Formula; Space group; Case; Theory; Remark; Result; measured
YTaO₄ (yttrium orthotantalate); No. 115; at the lattice parameters of BiTaO₄; PBE0@PBE; -; calculated band gap 5.1 eV; unstrained YTaO4 (phase not stated): optical gap = 5.0 eV (luminescence excitation spectrum)
COTe; No. 160; -; r2SCAN+D3(BJ); -; "elastic constant C33 31.26 GPa; elastic constant C44 3.01 GPa; Poisson's ratio (Hill average) 0.236"; -
ThCr₂Ge₂; No. 139; at 5 gigapascals; DFT-PBEsol; -; "density of states within about 0.2 eV of the Fermi level 0.757 states/eV per atom; largest spin moment on one atom 2.158 μB"; -
Al₆SbAs₅; No. 146; -; r2SCAN+D3(BJ); doubtful: it includes the strain energy of another functional's geometry; energy of formation -0.5 eV per atom; -